Calculated properties

Compound	System	Functional	Remark	Result
magnesium-doped c-BN (F-43m) (Mg on 3.12% of B sites, 2.7×10²¹ Mg atoms per cm³)	without spin-orbit coupling, periodic arrangement of neutral dopant atoms, undoped bulk r2SCAN cell dimensions	HSE06 on r2SCAN geometries	not checked against measurements	theoretical intrinsic band gap of the host material 5.785 eV
Zn-site-doped ZnO (P63mc, [Mn]/([Mn]+[Zn]) = 2.78%, N_Mn = 1.2×10²¹ cm⁻³)	without spin-orbit coupling, periodic arrangement of neutral dopant atoms, undoped bulk r2SCAN cell dimensions	HSE06 on r2SCAN geometries	not checked against measurements	theoretical intrinsic band gap of the host material 2.514 eV; theoretical bandgap from the top of the filled bands to the bottom of the empty bands in the doped cell, on the sampled k-mesh 1.850 eV
bulk SiGe (F-43m) in which 1.56% of the silicon sites are occupied by magnesium (impurity density 3.7×10²⁰ cm⁻³)	neutral dopants arranged periodically in an ordered alloy, fixed undoped r2SCAN cell, without spin-orbit interaction	TASK on r2SCAN geometries	not checked against measurements	theoretical intrinsic band gap of the host material 1.105 eV
vanadium-doped 2H-WSe₂ (P63/mmc) at a doping level of 6.7×10²⁰ atoms/cm³ (4.17% W-site substitution)	bulk layered host at its undoped r2SCAN+rVV10 lattice constants, regularly spaced neutral dopants, without spin-orbit effects	r2SCAN on r2SCAN+rVV10 geometries	not checked against measurements	theoretical intrinsic band gap of the host material 1.136 eV
Mg-doped Si₃Ge (P-4m2, 6.25% of Ge sites substituted, 7.5×10²⁰ cm⁻³)	neutral dopants arranged periodically in an ordered alloy, fixed undoped r2SCAN cell, without spin-orbit interaction	HSE06 on r2SCAN geometries	not checked against measurements	theoretical intrinsic band gap of the host material 0.908 eV